Computed values

## cubic Sc<sub>2</sub>O<sub>3</sub> [Ia-3], Mg substitutional on Sc complexed with a N substitutional on O, charge 0, on the Sc site with 6 O at 2.08 to 2.16 Å, atom: Sc with 1 N at 2.04 Å and 5 O at 2.05 to 2.13 Å, 2.0 Å from the defect
r²SCAN ΔSCF results
remark: such values missed their lab check, which had only other elements
core-level Sc 2p binding-energy shift (relative to the same site in the perfect crystal): -0.94 eV
core-level Sc 2p binding-energy shift (relative to the mean over Sc's sites in the perfect crystal): -0.97 eV
initial-state part of the Sc 2p shift (relative to the same site in the perfect crystal): -0.80 eV
final-state (screening) part of the Sc 2p shift (relative to the same site in the perfect crystal): -0.14 eV

## wurtzite GaN [P63mc], F on N's site next to Sc on Ga's site, charge +2, atom: Sc with 3 N at 2.02 to 2.05 Å and 1 F at 2.09 Å, part of the defect
HSE06 ΔSCF on r²SCAN geometries results
remark: such values missed their lab check, which had only other elements
core-level Sc 2p binding-energy shift (relative to Sc on Ga's site at charge 0): 1.52 eV